First-principles data

HfNbCS(11$\bar{2}$0) (P$\bar{6}$m2, hexagonal), d$_{slab}$ = 8.3 Å / HISS / computed band gap E$_g$ 0.00 eV
Ba2ScO4 (I4/mmm), (100) surface, 4.1 Å film / HSE06 / computed band gap E$_g$ 0.00 eV
LaYO$_2$(10$\bar{1}$0) (R$\bar{3}$m, rhombohedral), d$_{slab}$ = 11.0 Å / HSE12s / computed band gap E$_g$ 0.00 eV
ScGe(001) (Pnma, orthorhombic), d$_{slab}$ = 10.8 Å / GGA-PBEsol / computed band gap E$_g$ 0.00 eV
NbCoP (Pnma), (010) surface, 7.1 Å film / mBEEF / computed band gap E$_g$ 0.00 eV
MgLaNi$_2$As$_2$(10$\bar{1}$0) (P$\bar{3}$m1, trigonal), d$_{slab}$ = 10.7 Å / HSE06 / computed band gap E$_g$ 0.00 eV
VIrCuGa, (110) slab, approximately 10 Å thick, with Au on the outermost Cu sites / HISS / computed band gap E$_g$ 0.00 eV
FrLiPo(100) (P4/nmm, tetragonal), d$_{slab}$ = 12.9 Å / HSE06 / computed band gap E$_g$ 1.87 eV
MnCu$_2$Al Heusler alloy(110), d$_{slab}$ = 8.3 Å / LDA / computed band gap E$_g$ 0.00 eV [experimental value: bulk MnCu2Al (Heusler, Fm-3m): band gap = 0 eV (metallic, no gap)]
Rh3Ni4 (I4/mmm) / r²SCAN+rVV10 / computed band gap E$_g$ 0.00 eV
Fe$_4$CoPd$_2$Ni (P4/mmm, tetragonal) / N12 / computed band gap E$_g$ 0.00 eV
Sc$_2$Hf$_2$Co$_3$ (R$\bar{3}$m, rhombohedral) / HSE06 / computed band gap E$_g$ 0.00 eV
V$_5$Mo$_2$, (100) slab, film thickness ~9 Å, {332}-oriented with respect to the parent cubic axes, Cr in place of the outermost V / HSE06 / computed band gap E$_g$ 0.00 eV
Cu$_2$O (Cmcm, orthorhombic) / HSE06 / computed band gap E$_g$ 2.00 eV [experimental value: Cu2O (cuprite, Pn-3m): band gap = 2.06 eV]
Mg$_2$Nb$_2$O$_7$ (C2/m, monoclinic) / mTASK / computed band gap E$_g$ 4.88 eV
InGa$_3$PSb$_3$ (Amm2, orthorhombic) / B3PW91 / computed band gap E$_g$ 0.95 eV
TiPd$_7$ (I4/mmm, tetragonal) / HSE06 / computed band gap E$_g$ 0.00 eV
Y$_6$AsBi$_3$Sb$_2$ (C2, monoclinic) / TM / computed band gap E$_g$ 0.00 eV
Mn$_5$Ge(100) (Cmmm, orthorhombic), d$_{slab}$ = 5.6 Å / r²SCAN / computed band gap E$_g$ 0.00 eV
Mg3Pd3Ga2 (Cmcm), (110) surface, 7.7 Å film / HSE12s / computed band gap E$_g$ 0.00 eV
Fe3B (Pnma), (010) surface, 6.5 Å film / HSE06 / computed band gap E$_g$ 0.00 eV
AuAgIn(110) (I4mm, tetragonal), d$_{slab}$ = 10.1 Å / HSE06 / computed band gap E$_g$ 0.00 eV
Sc$_4$SbTe$_3$ (Cmmm, orthorhombic) / r²SCAN / computed band gap E$_g$ 0.00 eV
Y$_2$Rh$_2$Zn(100) (C2/c, monoclinic), d$_{slab}$ = 9.5 Å / r²SCAN+rVV10 / computed band gap E$_g$ 0.00 eV
Pt4AlGa (Pmc21) / HISS+SOC / computed band gap E$_g$ 0.00 eV
MgZrSb (P4/nmm) / GGA-PBEsol / computed band gap E$_g$ 0.00 eV
KAuTe2 (P4/mbm), (100) surface, 4.0 Å film / r²SCAN / computed band gap E$_g$ 1.18 eV
SrNiS$_2$O (Cmcm, orthorhombic) / HSE12 / computed band gap E$_g$ 0.00 eV
Cs$_2$CrF$_6$, (110) slab, approximately 13 Å thick, with H on the outermost F sites / GGA-PBEsol (remark: doubtful: the gap is so narrow that the bands may be crossed or inverted) / computed band gap E$_g$ 0.03 eV
Ga$_6$P$_5$As(10$\bar{1}$0) (P31m, trigonal), d$_{slab}$ = 11.6 Å / HSE06 / computed band gap E$_g$ 2.12 eV
NbVSi(001) (Pnma, orthorhombic), d$_{slab}$ = 15.7 Å / HSE06 / computed band gap E$_g$ 0.00 eV
LiF$_2$H (R$\bar{3}$m, rhombohedral) / HSE06 / computed band gap E$_g$ 10.59 eV